First-principles data

Within r2SCAN, a Zn atom (bonded to 4 O at 1.92 to 2.07 Å) in amorphous Ga-Zn oxide (Ga:Zn = 2:1) (defect-free, quenched sample 4) (remark: such values missed their lab check; a learned potential made the glass) is found to have a C_Q(⁶⁷Zn) of 23.4 MHz and an EFG asymmetry parameter η of 0.71.
Within r2SCAN, a Zn atom (bonded to 5 O; 2.80 Å from the defect) at an O vacancy with one H 2.1 Å away (charge -1; as H on metal; the missing O was bonded to 1 Ga and 2 Zn; the metals nearest to the vacant site are Ga at 1.4 Å, Zn at 1.7 Å, Zn at 1.7 Å, Zn at 2.9 Å and Ga at 3.2 Å) in a-GaZnO (Ga:Zn = 1:5) (remark: such values missed their lab check; a learned potential made the glass; metals trap two of the electrons, and in HSE06 such forms are almost never as stable as charge +1) is found to have a C_Q(⁶⁷Zn) of 20.0 MHz and an EFG asymmetry parameter η of 0.36.